DFT results

compound & symmetry & system & method & remark & result & experiment \\
\hline
Na2TiNi2S4 & P-1 & - & hybrid DFT (HSE06) & doubtful: the run may have ended in a false, metastable or unconverged electronic or spin state & density of states within about 0.4 eV of the Fermi level 0.316 states/eV per atom & - \\
ordered GeSe0.25Te0.75 & Cm, monoclinic & As_Te (site 2 of 2), on 1 of 9 sublattice sites & DFT (r2SCAN) & - & substitution energy 0.46 eV & - \\
Fe5Co & P2/m, monoclinic & - & DFT-PBEsol & - & density of states within about 0.4 eV of the Fermi level 0.812 states/eV per atom; spin polarisation near the Fermi level 19.32 %; shear modulus (Hill average) 102.1 GPa; Young's modulus (Hill average) 262.7 GPa; largest spin moment on one atom 2.531 μB; Poisson's ratio (Hill average) 0.286 & - \\
Sr2MgRhO6 & I4/m & neutral Sr vacancy, 30-atom cell & hybrid DFT (HSE06) & not the ground state & density of states within about 0.4 eV of the Fermi level 0.098 states/eV per atom; spin polarisation near the Fermi level -99.04 %; net spin moment of the cell 11 μB; largest spin moment on one atom 1.429 μB & - \\
Zr8Ga3Co & P422, tetragonal & - & TM & - & density of states within about 0.4 eV of the Fermi level 1.240 states/eV per atom & - \\
SrCaAg4Al4 & Imma & - & HISS & - & density of states within about 0.4 eV of the Fermi level 0.412 states/eV per atom; energy of mixing from SrAg2Al2 and CaAg2Al2 in the P4/nmm structure -0.325 meV/atom & - \\
Co3Ag2Cu2(11-20) surface & R3m, rhombohedral & 3.9 Å thick & PBEsol+DMFT & - & largest lasting moment of a d shell in the paramagnet 1.623 μB; largest instantaneous moment of a d shell 1.839 μB; mass enhancement of the quasiparticles 4.537 & - \\
V2Ru & - & slab model of the (0001) surface, ≈13-Å-thick layer, film plane {111} in the underlying cubic frame, outermost V exchanged for Cr & vdW-DF3-opt2 & - & density of states within about 0.2 eV of the Fermi level 0.844 states/eV per atom & - \\
MgMn2P2O8F2 & P-1 & Si substituting for P, 1 in 4 & r2SCAN+rVV10 & - & net spin moment of the cell 1 μB; largest spin moment on one atom 3.404 μB & - \\
LiCr2IO6 & R3, rhombohedral & - & hybrid DFT (HSE06) & - & calculated band gap 2.85 eV & - \\
InAl3PAs3 & P3m1, trigonal & Vac_As (q = 0) (site 4 of 6), 48-atom host supercell, chemical potentials taken from the elemental phases & r2SCAN+D3(BJ)-ATM & doubtful: it includes the strain energy of another functional's geometry & formation energy 4.68 eV & - \\
Ru2Ir3Co2 & C2/m & (100) surface, 13.0 Å film & PET-OMat-S (machine-learned potential) & - & surface energy 2.42 J/m2 & - \\
Mg3Y3Cu2Ga & P-62m, hexagonal & - & DFT-PBEsol & - & volume 21.2 Å³/atom & - \\
BiSb3SeTe5 & - & 2D sheet & DFT (r2SCAN) & - & lattice constant a 4.279 Å; lattice constant b 7.417 Å; height between the outermost atoms 7.527 Å & - \\
GeS2 & Fdd2, orthorhombic & Rh_Ge (site 2 of 2), on 1 of 12 sublattice sites & r2SCANh & doubtful & calculated widest gap near the Fermi level 1.141 eV & undoped GeS2 (phase not stated): band gap 3.4 eV \\
BaYAgTe3 & Cmcm, orthorhombic & - & DFT (r2SCAN) & - & median energy of the optical transitions 4.353 eV & - \\
Ba6MoW3O18 & R3, rhombohedral & - & GAM & - & hole mass (harmonic mean over directions) 5.421 m_e & - \\
ScZn2 & P63/mmc, hexagonal & Cd_Zn (6-fold site), on 1 of 24 sublattice sites & r2SCAN+SOC & doubtful: it includes the strain energy of another functional's geometry & substitution energy 0.43 eV & - \\
FeSb2(010) surface & Pnnm, orthorhombic & 16.1 Å thick & r2SCAN+rVV10 & - & density of states within about 0.2 eV of the Fermi level 0.543 states/eV per atom; spin polarisation near the Fermi level -30.87 %; largest spin moment on one atom 2.406 μB & - \\
TiCoAl & P-62m, hexagonal & - & DFT (r2SCAN) & - & lattice constant a 6.888 Å; lattice constant c 2.978 Å; density 5.445 g/cm³; mean distance to the nearest neighbour 2.486 Å; shortest distance between two atoms 2.383 Å & - \\
Ge3As2P & C2/m, monoclinic & O_i (q = 0), 36-atom host supercell, chemical potentials taken from the elemental phases & r2SCAN+D3(BJ) & - & formation energy -2.00 eV & - \\
Ni3Ge & Pmmn & (100) surface, 8.1 Å film & DFT-PBEsol & - & surface energy 1.84 J/m2 & - \\
NiZrP2(100) surface & P4/nmm, tetragonal & 3.6 Å thick & DFT-PBEsol & - & work function 4.55 eV & - \\
chalcopyrite CuBSe2 & I-42d, tetragonal & Cl_Se, on 1 of 16 sublattice sites & DFT (r2SCAN) & doubtful & calculated widest gap near the Fermi level 0.686 eV & - \\